Computed values

With TASK, we obtain for near-interfacial V_O with a neighboring 2 O → 2 N substitution in the a-SiO2/a-InGaZnO4 stack (model 2) (0.5 Å into the a-InGaZnO4 from interface 2) (remark: one site in one model; one charge is only metastable; the glass itself may hold the carrier; the defect moves or rebonds away from this site; includes a wider rearrangement of the stack; the same calculation in HSE06 missed its lab check) a 0/-2 trap level above the valence band edge of amorphous InGaZnO4 of 2.72 eV. With detailed balance with unit sticking on RPBE//rev-vdW-DF2, we obtain for Al(N(CH3)2)2Cl adsorbed on Al-terminated RuAl(100) (remark: the same calculation in rev-vdW-DF2 missed its lab check on binding energies) a base-10 logarithm of the desorption rate constant in s⁻¹ at 200 °C of 4.2, a base-10 logarithm of the desorption rate constant in s⁻¹ at 300 °C of 6.9 and a base-10 logarithm of the desorption rate constant in s⁻¹ at 400 °C of 8.9.